Computed values

Formula & Space group & Theory & G_Hill [GPa] & Young's modulus (Voigt–Reuss–Hill average) [GPa] & ν (Hill average) & Polycrystalline longitudinal elastic wave velocity vl [km s⁻¹] & Polycrystalline shear wave velocity [km s⁻¹] & Debye temperature ΘD from the average sound velocity [K] \\
\hline
orthorhombic Zr2HfCN2 & #71 & PET-OMat-S (machine-learned potential) & 149.3 & 369.4 & 0.237 & 6.927 & 4.067 & 581.6 \\
monoclinic CsH2PO3S & #8 & MACE-MPA-0 (machine-learned potential) & 8.96 & 22.94 & 0.280 & 3.201 & 1.770 & 224.7 \\